{"compound": "VWO4", "space_group": "C2/m", "method": "r2SCAN+DMFT at 600 K with no U on the anions, paramagnetic, at long wavelengths", "long-wave refractive index by DMFT": 2.59}